formula, space group, method, result
LuCuSSe, "P3m1, no. 156", DFT (r2SCAN), mean atomic volume 21 A^3/atom
LaYBiSe, "Cm, no. 8", hybrid DFT (HSE06), theoretical energy band gap 0.0 eV
PtCo2Si2, "P4/mbm, no. 127", HSEsol+SOC, mean density of states in a window of roughly ±0.2 eV centred on EF 0.407 states/eV per atom
Na2TlTaSe4, "I-42m, no. 121", DFT (r2SCAN), wavenumber of the lowest-lying optical phonon at the Brillouin zone centre (negative if imaginary) 29.57 1/cm; one-third of the trace of the high-frequency dielectric tensor 5.939; isotropically averaged refractive index n(λ → ∞) 2.437; refractive index difference ne − no 0.142
SnGe3O8, "P2/m, no. 10", DFT (PBEsol), enthalpy of formation -1.7 eV per atom
Ge3Si7, "R3m, no. 160", DFT (PBEsol), mh* (harmonic average over directions) 0.178 m₀; VRH shear modulus G 58.78 GPa; Young's modulus E in the Hill approximation 143.7 GPa; second-order elastic constant C11 172.9 GPa; second-order elastic constant C12 48.30 GPa
BaIn2, "Imma, no. 74", mBEEF, mean atomic volume 33 A^3/atom
BaPd2Cu3, "P6/mmm, no. 191", DFT (r2SCAN), out-of-plane (c-axis) ρλ product 16.83 10⁻¹⁶ Ω m²
Cd3S2Te, "P3m1, no. 156", DFT (r2SCAN), mean atomic volume 28 A^3/atom
TiAu4Zn3, "P4/mmm, no. 123", r2SCAN+SOC, mean atomic volume 16 A^3/atom
GdIr, "P6_3/mmc, no. 194", DFT (r2SCAN), enthalpy of formation -0.8 eV per atom
Sn2Ge2SeS2Te, Pm, DSH+SOC, theoretical energy band gap 0.5 eV